DFT results

We ran r2SCAN meta-GGA on CaY2Cu2AgIn3 [Amm2] and found that its energy width ΔE of the hyperbolic window is 0.00 eV and its average interband ε₂ between 800 and 2500 nm is 32.

We ran r2SCAN meta-GGA on MgHfRh2Ga2 [#164] and found that its energy width ΔE of the hyperbolic window is 0.00 eV and its average interband ε₂ between 800 and 2500 nm is 30.

We ran r2SCAN meta-GGA on Al<sub>5</sub>BaLa<sub>4</sub> [P4/mmm, no. 123] and found that its energy width ΔE of the hyperbolic window is 0.00 eV and its average interband ε₂ between 800 and 2500 nm is 34.

When AgCu<sub>4</sub>Sr [Cmmm, no. 65] is calculated with r2SCAN meta-GGA, the energy width ΔE of the hyperbolic window is 0.00 eV and the average interband ε₂ between 800 and 2500 nm is 25.

When Ag<sub>2</sub>AuK<sub>2</sub> [Immm, no. 71] is calculated with r2SCAN meta-GGA, the energy width ΔE of the hyperbolic window is 1.48 eV and the average interband ε₂ between 800 and 2500 nm is 11.

We ran r2SCAN meta-GGA on CaRh<sub>6</sub>Y<sub>5</sub> [Immm, no. 71] and found that its energy width ΔE of the hyperbolic window is 0.00 eV and its average interband ε₂ between 800 and 2500 nm is 30.

When IrNiRh [I4mm, no. 107] is calculated with r2SCAN meta-GGA, the energy width ΔE of the hyperbolic window is 0.00 eV and the average interband ε₂ between 800 and 2500 nm is 84.

When Ga<sub>4</sub>NiZn [I4/mcm, no. 140] is calculated with r2SCAN meta-GGA, the energy width ΔE of the hyperbolic window is 0.00 eV and the average interband ε₂ between 800 and 2500 nm is 54.

We ran r2SCAN meta-GGA on NbNiZn [P6<sub>3</sub>/mmc, no. 194] and found that its energy width ΔE of the hyperbolic window is 0.22 eV and its average interband ε₂ between 800 and 2500 nm is 36.

When VW4Mo [C2/m] is calculated with r2SCAN meta-GGA, the energy width ΔE of the hyperbolic window is 0.00 eV and the average interband ε₂ between 800 and 2500 nm is 30.

We ran r2SCAN meta-GGA on Co<sub>4</sub>Zn<sub>8</sub>Zr [I4/mmm, no. 139] and found that its energy width ΔE of the hyperbolic window is 0.00 eV and its average interband ε₂ between 800 and 2500 nm is 40.

We ran r2SCAN meta-GGA on CaCu<sub>2</sub>In<sub>9</sub> [I4<sub>1</sub>/amd, no. 141] and found that its energy width ΔE of the hyperbolic window is 0.00 eV and its average interband ε₂ between 800 and 2500 nm is 92.

We ran r2SCAN meta-GGA on CaSc<sub>2</sub>Zn<sub>6</sub> [P6/mmm, no. 191] and found that its energy width ΔE of the hyperbolic window is 0.00 eV and its average interband ε₂ between 800 and 2500 nm is 39.

We ran r2SCAN meta-GGA on Al<sub>3</sub>CuPd<sub>2</sub>Y<sub>3</sub> [P-62m, no. 189] and found that its energy width ΔE of the hyperbolic window is 0.00 eV and its average interband ε₂ between 800 and 2500 nm is 32.

When Ga<sub>6</sub>Mg [P4/nbm, no. 125] is calculated with r2SCAN meta-GGA, the energy width ΔE of the hyperbolic window is 0.00 eV and the average interband ε₂ between 800 and 2500 nm is 75.

When Ag<sub>2</sub>Mg [Cmcm, no. 63] is calculated with r2SCAN meta-GGA, the energy width ΔE of the hyperbolic window is 0.00 eV and the average interband ε₂ between 800 and 2500 nm is 24.

We ran r2SCAN meta-GGA on Al<sub>13</sub>Au<sub>9</sub>Ba<sub>4</sub> [P-6m2, no. 187] and found that its energy width ΔE of the hyperbolic window is 0.00 eV and its average interband ε₂ between 800 and 2500 nm is 43.

When AuIn<sub>2</sub>Te [Pmn2<sub>1</sub>, no. 31] is calculated with r²SCAN+rVV10, the energy width ΔE of the hyperbolic window is 0.00 eV and the average interband ε₂ between 800 and 2500 nm is 36.

When IrMg<sub>4</sub>Ni [P4/mmm, no. 123] is calculated with r2SCAN meta-GGA, the energy width ΔE of the hyperbolic window is 0.00 eV and the average interband ε₂ between 800 and 2500 nm is 22.

When FeRu<sub>3</sub>Y<sub>2</sub> [R-3m, no. 166] is calculated with r2SCAN meta-GGA, the energy width ΔE of the hyperbolic window is 0.00 eV and the average interband ε₂ between 800 and 2500 nm is 59.

When Mg7Al13 [P-3m1] is calculated with r2SCAN meta-GGA, the energy width ΔE of the hyperbolic window is 0.00 eV and the average interband ε₂ between 800 and 2500 nm is 107.

We ran r2SCAN meta-GGA on CaNiRh2Ga4 [R-3m] and found that its energy width ΔE of the hyperbolic window is 0.00 eV and its average interband ε₂ between 800 and 2500 nm is 29.

We ran r2SCAN meta-GGA on Ga<sub>10</sub>IrLa<sub>2</sub> [I4/mmm, no. 139] and found that its energy width ΔE of the hyperbolic window is 0.00 eV and its average interband ε₂ between 800 and 2500 nm is 42.

When In<sub>5</sub>Mg<sub>2</sub>Pd [Cmcm, no. 63] is calculated with r2SCAN meta-GGA, the energy width ΔE of the hyperbolic window is 0.00 eV and the average interband ε₂ between 800 and 2500 nm is 86.